DFT results

[EAM (force field)] tetragonal FeCo2Pd (#123): C44 = 87.31 GPa, Poisson's ratio from the Hill-averaged bulk and shear moduli = 0.353, aggregate compressional wave velocity V_P = 5.031 km s⁻¹, shear sound speed (polycrystalline) = 2.399 km s⁻¹, Debye temperature from elastic wave velocities = 347.4 K
[GGA-PBEsol] tetragonal Zn3SSe2 (#119), ε_[001] = -3%, uniaxial: cell volume per atom = 21.1 Å3/atom
[r²SCAN] VFe (Pm-3m) (remark: doubtful): DOS near E_F (about ±0.2 eV) = 0.807 states/eV per atom, average electron speed at the Fermi level = 3.736 10⁵ m/s, spin polarisation of the electronic states near the Fermi level = 17.85 %, largest single-site spin moment (m_max) = 2.527 Bohr magnetons [experimental value: ordered moment = 0.91 μB (for Fe, ordered alloy, average Fe moment)]
[LDA] tetragonal Ag3Al5 (#123), (001)-plane biaxial strain: +3%, cell clamped out of plane: DOS near E_F (about ±0.2 eV) = 0.347 states/eV per atom